When a C atom (in a molecule with no bond to the surface; bonded to 2 H and 2 C) of intact adsorbed EtCOOH on dimerized Si(100) (2×1) fully covered by OH/H pairs, one per dimer, with the OH groups in line along one side of the row (0.85 nm⁻² coverage) is calculated with r²SCAN on r²SCAN+rVV10 geometries (remark: the surface is metastable, as it has a lower form; at best metastable, as a reacted form is lower), the C Bader charge (ground state) is 0.01 e, the final-state Bader charge of C, including the core-hole charge is -1.08 e and the screening electrons gained by the adsorbate with the core hole (Bader count, which overstates charge transfer) is 0.08.

When the reaction SiF2N(CH3)2* → SiFN(CH3)2* + F* on Mo/Si-terminated tetragonal MoSi2(110) is calculated with rev-vdW-DF2 (remark: not checked against measurements), the reaction energy relative to isolated adsorbed species, without coadsorbate interactions is 0.63 eV.

We ran DD-PBE0 on r²SCAN geometries on one excess Cr atom in hydrogenated a-SiCN at 39 at.% H (charge state q = +2, electron chemical potential at midgap, average over the cells' most stable sites) (remark: not checked against measurements; the glass is a bond-switching model; the glass settled further in some cells) and found that its solution energy with a gas-phase Cr atom as reference is -0.36 eV.

When a single interstitial Rh atom in a-La2O3 (charge state q = +3, electron chemical potential at midgap, average over the cells' most stable sites) is calculated with DD-PBE0 on r²SCAN geometries (remark: not checked against measurements; a learned potential made the glass; the glass settled further in some cells), the solution energy with a gas-phase Rh atom as reference is -2.38 eV.

We ran rev-vdW-DF2//r²SCAN+rVV10 on the reaction C(CH3)3* → H* + CH2C(CH3)2(g) (β-hydride elimination; the group's β H atom goes to the Al atom that bore the alkyl) at two bonded surface atoms (Al-C(CH3)3 and bare As) on otherwise clean AlAs(110) surface (surface cell area 1.36 nm²) (remark: not checked against measurements) and found that its reaction energy ΔEr to the isolated products is 1.05 eV, its reaction energy to the adsorbed products, before desorption is 0.75 eV and its desorption energy of the gaseous product is 0.30 eV.

We ran r²SCAN+rVV10//rev-vdW-DF2 on Si3H8(ads) → SiH3SiH2(ads) + SiH3(ads) on the Si-terminated (111) surface of CoSi2 at a PF3 precoverage of 1.8 nm⁻² (1.12 nm² surface supercell) (remark: the same calculation in rev-vdW-DF2 missed its lab check on clean surfaces' barriers; an adsorbed state may be short-lived) and found that its reverse barrier referenced to the products adsorbed separately is 2.51 eV.

When the wet-etch step in which HF in water breaks the Si-O bond of the SiO2 cluster model SiF3-OSi(OH)3 (microsolvated by 6 extra waters, 1 mol/L etchant, associative route) is calculated with ωB97M-V/SMD//B3LYP-D4 (remark: this method missed its lab check), the Gibbs free energy barrier at 25 °C (largest rise from the reactants or any preceding minimum) is 25.2 kJ/mol and the log10 of the per-bond transition state theory rate in s⁻¹ at 25 °C in 1 M etchant is 8.4.

When a C atom (bonded to 3 H and N; one of 2 alike) of intact adsorbed SiH3(NMe2) on clean Al(111) surface (0.91 nm⁻² coverage) is calculated with PBEsol ΔSCF on r²SCAN+rVV10 geometries (remark: its lab check passed, but had no case like this; the hole is probably overscreened in this small cell), the C 1s BE (vs. EF, one-point calibration to experiment) is 286.40 eV.